| Crystal | Case | Theory | Remark | Result |
|---|---|---|---|---|
| hydroxylated m-ZrO2(-111) at a bridging OH coverage of 4.5 nm⁻² | C atom (bonded to 2 H, N and C; one of 4 alike) of intact adsorbed Hf(NEtMe)4, coverage = 0.75/nm2 | PBEsol ΔSCF on r²SCAN+rVV10 geometries | its lab check passed, but had no case like this; at best metastable, as a reacted form is lower; a bond of the surface opens | BE(C 1s) relative to E_vac of the surface prior to adsorption (single-line experimental calibration) 289.68 eV |
| clean Cu(111) surface | C atom (bonded to 3 H and C) of intact adsorbed HexSH, coverage = 0.67/nm2 | r²SCAN ΔSCF on r²SCAN+rVV10 geometries | its lab check passed, but had no case like this | C 1s binding energy (referenced to the Fermi level, calibrated to one measured line) 284.44 eV |
| clean Mo(110) surface | C atom (bonded to 3 H and N; one of 6 alike) of intact adsorbed Al(NMe2)3, coverage = 0.89/nm2 | PBEsol ΔSCF on r²SCAN+rVV10 geometries | its lab check passed, but had no case like this | C 1s binding energy (referenced to the Fermi level, calibrated to one measured line) 285.56 eV |
| amorphous Al2O3 surface at a coverage of 7.2 F atoms per nm² | C atom (bonded to 2 F and C; C-F 1.30 Å, C-C 1.34 Å) of intact adsorbed hexafluorobutadiene, coverage = 0.90/nm2 | PBEsol ΔSCF on r²SCAN+rVV10 geometries | its lab check passed, but had no case like this; one small patch, and a learned potential made the glass; the surface is metastable, as it has a lower form | BE(C 1s) relative to E_vac of the surface prior to adsorption (single-line experimental calibration) 296.23 eV |
| (101) surface of α-cristobalite SiO2 with a single-silanol density of 4.9 nm⁻² | C atom (in C7H9MgO3; bonded to H, O and 2 C) of the adsorbed product of the step O-Mg(EtCp)* + O3 → O-Mg(EtCpO3)* (earlier: Mg(EtCp)2 binds at O-H and loses EtCp as EtCpH), coverage = 0.61/nm2 | r²SCAN ΔSCF on r²SCAN+rVV10 geometries | its lab check passed, but had no case like this; the product may have lower forms | BE(C 1s) relative to E_vac of the surface prior to adsorption (single-line experimental calibration) 291.21 eV |
| unfunctionalized (10-10) face of ZnO in the wurtzite structure | C atom (in C6H14N; bonded to H, N and 2 C; one of 2 alike) of the adsorbed product of the step SiH3* → SiH2* + H* (earlier: SiH3(NiPr2) dissociates at its bond to NiPr2), coverage = 0.75/nm2 | HSE06 ΔSCF on r²SCAN+rVV10 geometries | its lab check passed, but had no case like this; the product may have lower forms | BE(C 1s) relative to E_vac of the surface prior to adsorption (single-line experimental calibration) 290.07 eV |
| hydroxylated (-111) face of monoclinic-phase HfO2 bearing 2.3 terminal and 2.3 bridging OH groups per square nanometer | C atom (in C6H19N3OTa; bonded to 3 H and N; one of 6 alike) of the adsorbed product of the step O-Ta(NMe2)4* + H2O → O-Ta(NMe2)3(OH)* + HNMe2 (earlier: Ta(NMe2)5 binds at O-H and loses NMe2 as HNMe2), coverage = 0.76/nm2 | r²SCAN ΔSCF on r²SCAN+rVV10 geometries | its lab check passed, but had no case like this; the product may have lower forms | BE(C 1s) relative to E_vac of the surface prior to adsorption (single-line experimental calibration) 290.49 eV |
| clean W(110) surface | C atom (bonded to H and 2 C, and to 2 W of the surface; C-C 1.44 to 1.46 Å, C-surface W 2.54 to 2.62 Å) of intact adsorbed benzotriazole, coverage = 0.88/nm2 | PBEsol ΔSCF on r²SCAN+rVV10 geometries | its lab check passed, but had no case like this | C 1s binding energy (referenced to the Fermi level, calibrated to one measured line) 284.69 eV |
| p(2×2)-O/Ir(111) (0.25 ML, fcc hollow) | C atom (bonded to N and 3 C) of intact adsorbed tBuNH2, coverage = 0.98/nm2 | PBEsol ΔSCF on r²SCAN+rVV10 geometries | its lab check passed, but had no case like this | C 1s binding energy (referenced to the Fermi level, calibrated to one measured line) 285.91 eV |
| amorphous InGaZnO4 bearing 6.9 OH groups per square nanometer | C atom (in C4H13N2OSn; bonded to 3 H and N; C-N 1.48 Å; one of 2 alike) of the adsorbed product of the step O-Sn(NMe2)3* + H2O → O-Sn(NMe2)2(OH)* + HNMe2 (earlier: Sn(NMe2)4 binds at O-H and loses NMe2 as HNMe2), coverage = 0.86/nm2 | HSE06 ΔSCF on r²SCAN+rVV10 geometries | its lab check passed, but had no case like this; one small patch, and a learned potential made the glass; the surface is metastable, as it has a lower form; the product may have lower forms | BE(C 1s) relative to E_vac of the surface prior to adsorption (single-line experimental calibration) 290.18 eV |
| monoclinic-phase HfO2(001) capacitor with Ti3AlC(001) electrodes | C atom (bonded to 5 Ti at 2.00 to 2.17 Å; 2.1 Å from the defect's centre; 2.0 Å into the electrode from the electrode's outer plane) at a Ti vacancy (4.1 Å into the electrode from the electrode's outer plane) in a stack | PBEsol ΔSCF on r²SCAN geometries | atoms' shifts narrowly missed their lab check; one small model of the interface; the stack's own moments are left out | C 1s BE (vs. E_F, calibrated to one measured line) 281.99 eV; C 1s BE shift vs. the mean BE inside the defect-free electrode -0.36 eV; carbon 1s chemical shift excluding final-state screening, referred to the average photoemission line inside the electrode when the defect is not present -0.21 eV; C 1s CLS, final-state part (ref. electrode interior mean, no defect) -0.15 eV |
| orthorhombic Hf0.5Zr0.5O2 slab between the (111) surfaces of two TiN electrodes, with a further 5.6 O atoms per square nanometre | added C atom (bonded to 6 Ti at 2.05 to 2.10 Å; 1.1 Å into the electrode from the electrode's outer plane that the polarization points towards) at C on N's site (1.1 Å into the electrode from the electrode's outer plane that the polarization points towards) in a stack | LAK ΔSCF on r²SCAN geometries | atoms' shifts narrowly missed their lab check; one small model of the interface; the oxide has a head-to-head domain wall | C 1s BE (vs. E_F, calibrated to one measured line) 282.48 eV |
| Si(100)-(2×1), with one OH and one H on each dimer, and every OH on the same side of the row | C atom (bonded to 2 H, N and C; one of 4 alike) of intact adsorbed Hf(NEtMe)4, coverage 0.42 per nm² | HSE06 ΔSCF on r²SCAN+rVV10 geometries | its lab check passed, but had no case like this; the surface is metastable, as it has a lower form; at best metastable, as a reacted form is lower | BE(C 1s) relative to E_vac of the surface prior to adsorption (single-line experimental calibration) 290.11 eV |
| surface-fluorinated bixbyite Y2O3(111) (3.1 F_br/nm²) | C atom (in C2H5S; bonded to 2 H, C and S) of reacted EtSH (split into C2H5S (on Y) and H (on O)), coverage = 0.52/nm2 | r²SCAN ΔSCF on r²SCAN+rVV10 geometries | its lab check passed, but had no case like this; other products may be lower | BE(C 1s) relative to E_vac of the surface prior to adsorption (single-line experimental calibration) 289.99 eV |
| clean Al(111) surface | C atom (in C5H5; bonded to H and 2 C; one of 4 alike) of the adsorbed product of the step RuCp2 → Ru(C5H5)* + C5H5*, coverage = 0.91/nm2 | RPBE ΔSCF on r²SCAN+rVV10 geometries | its lab check passed, but had no case like this; the product may have lower forms | C 1s binding energy (referenced to the Fermi level, calibrated to one measured line) 284.14 eV |
| p(2×2)-O/Pt(111) (0.25 ML, fcc hollow) | C atom (in C10H9Ru; bonded to H, 2 C and Ru; one of 9 alike) of the adsorbed product of the step RuCp2 → C10H9Ru* + H* (RuCp2 dissociates at a C-H bond of a ring), coverage = 0.94/nm2 | PBEsol ΔSCF on r²SCAN+rVV10 geometries | its lab check passed, but had no case like this; the program warned about the relaxation's electronic state; the product may have lower forms | C 1s binding energy (referenced to the Fermi level, calibrated to one measured line) 284.95 eV |
| hydroxylated hexagonal La2O3(0001), with 10.0 OH per nm² | C atom (bonded to O and 2 C) of intact adsorbed hexafluoroacetylacetone (enol), coverage 0.83 per nm² | r²SCAN ΔSCF on r²SCAN+rVV10 geometries | its lab check passed, but had no case like this; one of several forms of this termination; the surface is metastable, as it has a lower form; a bond of the surface opens; a little less sure, as it converged slowly | BE(C 1s) relative to E_vac of the surface prior to adsorption (single-line experimental calibration) 290.33 eV |
| hydroxylated anatase TiO2(001), with 4.7 terminal OH per nm² | C atom (in C9H24N3Ti; bonded to 2 H, N and C; one of 3 alike) of the adsorbed product of the step O-H* + Ti(NEtMe)4 → O-Ti(NEtMe)3* + HNEtMe, coverage 0.78 per nm² | PBEsol ΔSCF on r²SCAN+rVV10 geometries | its lab check passed, but had no case like this; the real surface's full reconstruction is left out; the product may have lower forms | BE(C 1s) relative to E_vac of the surface prior to adsorption (single-line experimental calibration) 290.63 eV |
| dimerized Ge(100) (2×1) fully covered by OH/H pairs, one per dimer, with the OH groups in line along one side of the row | C atom (in CH3; bonded to 3 H, and to Ge of the surface) of reacted InMe3 (split into C2H6In (on O) and CH3 (on Ge)), coverage = 0.78/nm2 | HSE06 ΔSCF on r²SCAN+rVV10 geometries | its lab check passed, but had no case like this; other products may be lower | BE(C 1s) relative to E_vac of the surface prior to adsorption (single-line experimental calibration) 288.89 eV |
| pristine (010) facet of β-phase Ga2O3 | C atom (bonded to O and 2 C) of intact adsorbed acetylacetone (enol), coverage = 0.73/nm2 | HSE06 ΔSCF on r²SCAN+rVV10 geometries | its lab check passed, but had no case like this; the surface is metastable, as it has a lower form; at best metastable, as a reacted form is lower; a bond of the surface opens; less sure, as electrons probably drifted into a level that the hole pulls down | BE(C 1s) relative to E_vac of the surface prior to adsorption (single-line experimental calibration) 293.20 eV |
| pristine Si0.5Ge0.5(100) with buckled dimers in a p(2×2) arrangement | C atom (bonded to 3 H and N; one of 8 alike) of intact adsorbed Hf(NMe2)4, coverage = 0.82/nm2 | PBEsol ΔSCF on r²SCAN+rVV10 geometries | its lab check passed, but had no case like this; one random arrangement of the alloy; a bond of the surface opens | BE(C 1s) relative to E_vac of the surface prior to adsorption (single-line experimental calibration) 290.80 eV |
| pristine (10-10) facet of β-phase Si3N4 | C atom (in C2H5; bonded to 2 H and C, and to Si of the surface) of reacted ZnEt2 (split into C2H5Zn (on N) and C2H5 (on Si)), coverage = 0.76/nm2 | PBEsol ΔSCF on r²SCAN+rVV10 geometries | its lab check passed, but had no case like this; other products may be lower | BE(C 1s) relative to E_vac of the surface prior to adsorption (single-line experimental calibration) 289.97 eV |
| H/Ru(0001) (1 ML, fcc hollow) | C atom (in a molecule with no bond to the surface; bonded to 3 H and N; one of 6 alike) of intact adsorbed HfCp(NMe2)3, coverage = 0.99/nm2 | r²SCAN ΔSCF on r²SCAN+rVV10 geometries | its lab check passed, but had no case like this; at best metastable, as a reacted form is lower | C 1s binding energy (referenced to the Fermi level, calibrated to one measured line) 284.84 eV |
| bare diamond(100), with symmetric dimers (2×1) | surface C atom (bonded to 3 C, and to O of the adsorbate; 0.1 Å above the adsorbate-free surface's top heavy atom) beside intact adsorbed acetic acid, coverage 0.99 per nm² | r²SCAN ΔSCF on r²SCAN+rVV10 geometries | a lower magnetic state wasn't used; at best metastable, as a reacted form is lower | BE(C 1s) relative to E_vac of the surface prior to adsorption (single-line experimental calibration) 291.55 eV; ΔBE(C 1s) vs. the substrate peak 0.60 eV; initial-state contribution to the C 1s core-level shift relative to the substrate peak 0.52 eV; final-state contribution to the C 1s core-level shift relative to the substrate peak 0.08 eV |